an N vacancy with added H near the interface of h-BN on monolayer WSe2, 1.9 Å into the h-BN from interface 1 / HSE06+D3(BJ) (remark: one site in one model; includes a wider rearrangement of the stack; its depth differs with its charge; not checked against measurements) / binding energy (positive if bound) relative to interstitial H 3.3 Å into the h-BN (Fermi level at the VBM of monolayer WSe2) 0.48 eV / binding energy (positive if bound) relative to interstitial H 3.3 Å into the h-BN (Fermi level at mid-gap of monolayer WSe2) 2.23 eV / binding energy (positive if bound) relative to interstitial H 3.3 Å into the h-BN (Fermi level at the CBM of monolayer WSe2) 3.23 eV